Simulation summary

| crystal | space group | method | result |
|---|---|---|---|
| cubic SnAuRhNi | #216 | r2SCAN | N_3d(EF) of Ni in states/(eV·Ni atom) 0.87; N_4d(EF) of Rh in states/(eV·Rh atom) 0.91; N_5d(EF) of Au in states/(eV·Au atom) 0.11; N_5s(EF) of Sn in states/(eV·Sn atom) 0.041; N_5p(EF) of Sn in states/(eV·Sn atom) 0.40 |
| monoclinic Ti11MgO20 | #8 | HSE06 | calculated energy band gap 1.5 eV |
| monoclinic Pt6Pd3Mg | #11 | r2SCAN | density of states at the Fermi level 1.18 per eV per atom |
| monoclinic Ga4Ag2Ba3 | #12 | r2SCAN | reflectivity at 450 nm 32 %; reflectivity at 550 nm 55 %; reflectivity at 633 nm 58 %; reflectivity at 650 nm 58 % |
| triclinic W2AlCoO8 | #2 | r2SCAN+U | number of 3d electrons per cobalt atom in filled states 7.2; VBM-referenced center of mass of the occupied Co 3d partial DOS -3.62 eV; number of 3p electrons per aluminum atom in filled states 0.6; VBM-referenced center of mass of the occupied Al 3p partial DOS -6.66 eV; number of 5d electrons per tungsten atom in filled states 3.1; VBM-referenced center of mass of the occupied W 5d partial DOS -6.04 eV |
| hexagonal Sn3PtCa3Ge2 | #189 | r2SCAN | density of states at the Fermi level 0.34 per eV per atom |
| C10H15NO | P21 | r2SCAN+rVV10 shifted to the HSE06 gap | n(589 nm) at 9° from the a axis 1.62; refractive index at 589 nm for light polarized along b 1.62; refractive index at 589 nm nearly normal to the ab plane 1.75 |
| monoclinic Mn2CaO6 | #12 | HSE06 | highest Mn on-site moment magnitude within atom-centered spheres 2.47 Bohr magnetons; highest O on-site moment magnitude within atom-centered spheres 0.43 Bohr magnetons |